First-principles data

The (001) surface plane of face-centered cubic platinum (13.7 Å thick film) was studied in PET-OMAD-S (machine-learned potential), where its surface energy per unit area equals 2.06 J/m². Experiment gives Pt (Fm-3m) a mean surface energy of 2.28 J/m² (polycrystal). Within SevenNet-0+D3(BJ) (machine-learned potential), the (110) surface of SrB6 [Pm-3m] (14.8 Å film) is found to have a surface energy per unit area of 2.63 J/m². The (101) surface plane of Pt3Al [I4/mcm] (4.5 Å thick film) was studied in MEAM (force field) (remark: doubtful), where its surface energy per unit area equals 1.79 J/m². The (100) surface plane of yttrium orthotantalate [P2_1] (5.1 Å thick film) was studied in MACE-MPA-0 (machine-learned potential), where its surface energy per unit area equals 0.86 J/m². Within PW91, the (001) surface plane of baddeleyite-type hafnium dioxide (7.9 Å thick film) (remark: doubtful: it includes the strain energy of another functional's geometry) is found to have a surface energy per unit area of 1.37 J/m². The (100) surface plane of α-molybdenum digermanide (9.5 Å thick film) was studied in r2SCAN (remark: doubtful: it includes the strain energy of another functional's geometry), where its surface energy per unit area equals 1.92 J/m². The (0001) surface plane of hexagonal close-packed nickel (15.9 Å thick film) was studied in PET-OMat-S (machine-learned potential), where its surface energy per unit area equals 1.95 J/m². Experimentally, Ni (Fm-3m) has a mean surface energy of 1.73 J/m². Within PBE, the (10-10) surface plane of breithauptite (nickel monoantimonide) [P6_3/mmc] (6.9 Å thick film) is found to have a surface energy per unit area of 0.85 J/m². The (100) surface of WCrSi4 [Cmmm] (6.6 Å film) was studied in LDA (remark: doubtful), where its surface energy per unit area equals 2.41 J/m². The (010) surface of TiW5 [Cmmm] (13.5 Å film) was studied in PBEsol (remark: doubtful: it includes the strain energy of another functional's geometry), where its surface energy per unit area equals 3.52 J/m². The (11-20) surface plane of CdHgSTe [P3m1] (6.5 Å thick film) was studied in PBEsol, where its surface energy per unit area equals 0.20 J/m². The (010) surface plane of CrFeTe2 [Imm2] (5.7 Å thick film) was studied in LDA (remark: doubtful: it includes the strain energy of another functional's geometry), where its surface energy per unit area equals 1.09 J/m². The (11-20) surface plane of In2Ga2AlAs5 [R3m] (8.3 Å thick film) was studied in AM05 (remark: doubtful: it includes the strain energy of another functional's geometry), where its surface energy per unit area equals 0.55 J/m². Within PBEsol, the (110) surface plane of YPdGe [F-43m] (9.1 Å thick film) (remark: doubtful: it includes the strain energy of another functional's geometry) is found to have a surface energy per unit area of 1.13 J/m². Within SevenNet-l3i5 (machine-learned potential), the (11-20) surface plane of ordered Ga0.5Al0.5Sb [P3m1] (11.0 Å thick film) is found to have a surface energy per unit area of 0.43 J/m². Within r2SCAN, the (110) surface plane of chalcopyrite lithium selenogallate (10.4 Å thick film) is found to have a surface energy per unit area of 0.46 J/m². The (110) surface plane of body-centered cubic niobium metal (14.0 Å thick film) was studied in LDA (remark: doubtful: it includes the strain energy of another functional's geometry), where its surface energy per unit area equals 2.39 J/m². Measurements on Nb (Im-3m) find a mean surface energy of 2.21 J/m² (at melting point, in vacuum, zero creep). The (100) surface of Ga4AlSb5 [Imm2] (8.7 Å film) was studied in PBEsol+D3 (remark: doubtful: it includes the strain energy of another functional's geometry), where its surface energy per unit area equals 0.72 J/m². Within r2SCAN, the (001) surface of Co3Ni2Si10 [C2/m] (8.1 Å film) (remark: doubtful: it includes the strain energy of another functional's geometry) is found to have a surface energy per unit area of 2.24 J/m². The (010) surface plane of Ga2Al2P3As [Cm] (5.9 Å thick film) was studied in PBE, where its surface energy per unit area equals 0.72 J/m². Within rev-vdW-DF2, the (001) surface plane of bcc chromium metal (9.9 Å thick film) (remark: doubtful) is found to have a surface energy per unit area of 3.98 J/m². Experiment gives Cr (Im-3m) a mean surface energy of 2.3 J/m² (solid-vapor, at the melting point). Within rev-vdW-DF2, the (110) surface plane of niobium monophosphide [I4_1md] (8.3 Å thick film) (remark: doubtful: it includes the strain energy of another functional's geometry) is found to have a surface energy per unit area of 2.45 J/m². The (100) surface plane of In3As2Sb [I-4m2] (8.9 Å thick film) was studied in PBEsol, where its surface energy per unit area equals 0.48 J/m². The (100) surface plane of AgSi4 [Fmmm] (9.8 Å thick film) was studied in vdW-DF-cx (remark: doubtful: it includes the strain energy of another functional's geometry), where its surface energy per unit area equals 0.58 J/m². The (111) surface plane of nickel disilicide [Fm-3m] (12.6 Å thick film) was studied in r2SCAN (remark: doubtful: it includes the strain energy of another functional's geometry), where its surface energy per unit area equals 1.13 J/m². Within r2SCAN, the (010) surface plane of TiNbO4 [Cmmm] (13.4 Å thick film) is found to have a surface energy per unit area of 0.64 J/m². Within rev-vdW-DF2, the (110) surface of Hf2CN [P4/mmm] (9.1 Å film) is found to have a surface energy per unit area of 1.95 J/m². The (11-20) surface plane of TlSbPBr [R3m] (6.0 Å thick film) was studied in PBEsol, where its surface energy per unit area equals 0.28 J/m². Within PBE+D3(BJ), the (001) surface plane of Li2AgSn2 [I4_1/amd] (19.8 Å thick film) (remark: doubtful: it includes the strain energy of another functional's geometry) is found to have a surface energy per unit area of 1.30 J/m². The (110) surface plane of ordered InTe0.5Se0.5 [P4/mmm] (9.2 Å thick film) was studied in SevenNet-0 (machine-learned potential), where its surface energy per unit area equals 0.09 J/m². The (10-10) surface plane of MoGe [P6/mmm] (15.6 Å thick film) was studied in revPBE (remark: doubtful: it includes the strain energy of another functional's geometry), where its surface energy per unit area equals 1.56 J/m². The (001) surface plane of Ta3Ge5Si [C2] (20.1 Å thick film) was studied in PET-OMat-S (machine-learned potential), where its surface energy per unit area equals 1.41 J/m².